With PET-OMAD-S (machine-learned potential), we obtain for rhombohedral Hf$_{2}$ZnN (R$\bar{3}$m) a volume per atom of 15.0 Å^3/atom.

Calculations on orthorhombic ordered In$_{2}$Se$_{0.5}$S$_{0.5}$ (Amm2) with PET-MAD-S 1.6 (machine-learned potential) yield a volume per atom of 25.9 Å^3/atom.

Calculations on Sr3Ca3Zn2 (Pmma) (2 + 2 superlattice) with DFT (PBEsol) yield a volume per atom of 35.5 Å^3/atom.

With r2SCAN meta-GGA, we obtain for Nb2V2CrMoAl2 (Pmn21) (2 + 2 superlattice) a volume per atom of 14.9 Å^3/atom.